Within r2SCAN+U, KFeSi$_4$O$_{10}$ [No. 18] is found to have a density of 2.81 g/cm³ and an energy above competing phases of 55 meV/atom.

Within r2SCAN+rVV10, GdZn2RuN16H32Cl8 [P2/m] (remark: the magnetic order is undecided) is found to have a largest atomic moment of 6.77 μB, a magnetisation of 0.16 T and a lead of parallel spins over the best other order of 0.0 meV per magnetic atom.

Within HSE06, as a correction to r2SCAN+rVV10, a (001) slab of SiAsSe [No. 52] (against: water) is found to have an ionisation energy by HSE06 of 5.95 eV and an electron affinity by HSE06 of 3.35 eV.

Within hybrid DFT (HSE06), Tl$_2$In$_{32}$Se$_{15}$S$_{31}$ [No. 6] is found to have a net magnetic moment of 0.00 μB/atom.

Mo$_6$NiZn$_3$N$_2$ [No. 4] was studied in DFT (r2SCAN), where its density equals 9.35 g/cm³, its energy above competing phases equals 21 meV/atom, its cohesive energy equals 4.60 eV/atom and its states at Fermi level equals 0.49 per eV per atom.

Within DFT (r2SCAN), Ba$_3$Sr$_2$Sc$_4$NbO$_{13}$ [No. 123] is found to have a net magnetic moment of 0.00 μB/atom.

Within DFT (r2SCAN), WPd$_2$ [No. 139] is found to have a formation energy of 0.12 eV/atom.

Within DFT (r2SCAN), Nb$_5$V$_7$O$_{30}$ [No. 3] is found to have an electronic permittivity by r2SCAN of 5.26.

A (001) slab of CrW$_2$Mo$_2$O$_{15}$ [No. 2] was studied in HSE06, as a correction to r2SCAN+rVV10 (remark: the crystal distorts in a learned potential), where its ionisation energy by HSE06 equals 9.70 eV and its electron affinity by HSE06 at the most stable face equals 6.52 eV.

Sr$_2$La$_2$Sc$_2$O$_7$S [No. 65] was studied in DFT (r2SCAN), where its bulk modulus equals 106 GPa.

Within DFT (r2SCAN), Y$_2$AgSe [No. 63] is found to have a density of 6.17 g/cm³, an energy above competing phases of -7 meV/atom, a cohesive energy of 4.59 eV/atom and a states at Fermi level of 0.50 per eV per atom.

A (01$\bar{1}$2) slab of skutterudite Sn$_3$Ir$_2$Se$_3$ was studied in r2SCAN+rVV10 (remark: may be polar), where its surface energy equals 1.34 J/m2.

2H-MoS2 [P63/mmc] was studied in hybrid DFT (HSE06), where its calculated band gap equals 1.47 eV.

Within DFT (r2SCAN), Sc$_4$GeS$_2$ [No. 63] is found to have a shear modulus of 52 GPa and a Young's modulus of 132 GPa.

A (001) slab of Rb$_7$LiPb$_8$O$_{12}$ [No. 1] was studied in DFT (r2SCAN), where its surface energy equals 0.37 J/m2.

Within hybrid DFT (HSE06), Sr$_8$Ca$_8$Y$_7$Ru$_8$O$_{45}$(BO$_3$) [No. 1] (remark: the magnetic order is undecided) is found to have a largest atomic moment of 1.67 μB, a magnetisation of 0.00 T and a lead of parallel spins over the best other order of -17 meV per magnetic atom.

Within r2SCAN+rVV10, Sr$_4$LaAsSe$_4$ [No. 139] is found to have a net magnetic moment of 0.00 μB/atom.

Li$_2$V$_4$O$_{11}$ [No. 12] was studied in r2SCAN+U+rVV10, where its volume equals 15.5 Å³/atom.

Within r2SCAN+rVV10, Cs$_5$Th$_{10}$Ga$_{24}$ [No. 25] is found to have a share of the equilibrium shape on its main form of face of 86 % and an elongation of the equilibrium shape of 1.02.

Within r2SCAN+D4, a (001) slab of SbAsO$_4$ [No. 11] is found to have a surface energy of 0.23 J/m2.

Within DFT (r2SCAN), MgTaCN [No. 123] is found to have a density of 9.10 g/cm³, an energy above competing phases of 126 meV/atom, a cohesive energy of 6.28 eV/atom and a states at Fermi level of 0.06 per eV per atom.

TiNi$_6$Pt$_4$ZnAl$_8$ [No. 123] was studied in DFT (r2SCAN), where its bulk modulus equals 190 GPa.

Within r2SCAN+rVV10, PbGa$_2$S$_4$ [No. 70] is found to have a formation energy of -0.82 eV/atom.

Within DFT (r2SCAN), Ti$_4$Nb$_2$InB$_{10}$S$_2$ [No. 187] is found to have a volume of 10.9 Å³/atom.